Ti2TaO2N (No. 6); r2SCAN meta-GGA; net magnetic moment μ 0.00 μ_B/atom